DFT results

With ωB97M-V//ωB97X-D3(BJ), we obtain for the gas-phase dissociation SiHCl2Br⁺ → SiHClBr⁺ + Cl (remark: not checked against measurements) a ΔE of dissociation at 0 K of 1.62 eV. Calculations on the gas-phase release of a singly charged bromine cation from BOBr⁺ to form BO with ωB97M-V//ωB97X-D3(BJ) (remark: not checked against measurements) yield a ΔE of dissociation at 0 K of 4.10 eV. Calculations on loss of Cl⁻ from gaseous ZrCl2(OH)2⁻ to give ZrCl(OH)2 with ωB97M-V//ωB97X-D3(BJ) (remark: not checked against measurements) yield a ΔE of dissociation at 0 K of 1.98 eV. With ωB97M-V//ωB97X-D3(BJ), we obtain for the reaction SiClBrI2⁺(g, rearranged) → SiClBrI⁺(g) + I(g) (remark: not checked against measurements) a ΔE of dissociation at 0 K of 1.00 eV.